DFT results

## TiYGe [P4/nmm]
PET-OMAD-S (machine-learned potential) results
enthalpy of formation: -0.76 eV per atom

## RuNb₂ [P-3m1]
DFT-HSE06 results
calculated bandgap energy: 0.00 eV

## Al₅N₃As₂ [Cm]
MACE-MPA-0 (machine-learned potential) results
remark: doubtful: it relaxed to a cell whose proportions differ from the given one's by over 8%
Voigt–Reuss–Hill shear modulus: 55.71 GPa
Hill Young's modulus E_H: 146.2 GPa
Poisson's ratio (Hill): 0.312
estimated Vickers hardness (empirical correlation): 8.412 GPa
polycrystalline P-wave velocity: 7.425 km s⁻¹
aggregate shear-wave velocity V_S: 3.882 km s⁻¹

## Sc2RuNi [P4/mmm]
DFT (LDA) results
density of states N(E) averaged over approximately E_F ± 0.2 eV: 0.372 states/eV per atom
⟨v_F⟩: 4.499 10⁵ m/s

## YKO₂ [P6₃/mmc]
SCAN+rVV10 results
enthalpy of formation: -3.14 eV per atom

## Zn₄SeTe₃ [Pmm2]
DFT-PBEsol results
B_0: 53 GPa

## Pb2IrO3 [Immm]
SevenNet-0 (machine-learned potential) results
remark: without LO-TO splitting
top zone-centre optical mode: 518 cm^-1

## Ti₂Zr₃Al [P4/mmm]
DFT (LDA) results
enthalpy of formation: -0.10 eV per atom